Simulation summary

Within WC, NiAu3 (space group P4/mmm) is found to have a formation energy of 0.04 eV/atom.

Within HSE, ZrTiSi2 (space group Amm2) (remark: doubtful: it includes the strain energy of another functional's geometry) is found to have a formation energy of -0.88 eV/atom.

HgVBr4 (space group C2/m, #12) was studied in r2SCAN+D3(BJ) (remark: not the ground state), where its formation energy equals -1.08 eV/atom.

Within GGA-PBEsol, Ba4PoTe3 (space group Pm-3m) is found to have a formation energy of -1.73 eV/atom.